Simulation summary

compound  system  functional  remark  quadrupole coupling C_Q of ¹⁷O [MHz]
a-InGaZnO₄ obtained at a quenching rate of 270 K ps⁻¹  O atom (bonded to 1 In and 3 Zn at 1.92 to 2.23 Å), melt-quench model no. 4, without defects  LAK on r²SCAN geometries  such values missed their lab check; a learned potential made the glass  -2.07